Calculated properties

With r2SCAN+rVV10, we obtain for Hg<sub>17</sub>Te<sub>2</sub> (#6) a volume per atom of 26.7 Å3/atom.

Calculations on AlHg<sub>2</sub>NaTe<sub>4</sub> (#121) (face: (0 0 1)) with r2SCAN+rVV10 (remark: with most of the surface rearranged) yield a weighted surface energy of the Wulff shape of 0.26 J/m2, a percentage area of the main crystallographic form in the equilibrium habit of 48 %, an equilibrium crystal shape (ECS) flatness of 1.37, an elongation of the equilibrium crystal shape of 1, an ECS sphericity of 0.90 and an energy of formation for a particle 5 nanometres in size of -0.387 eV atom⁻¹.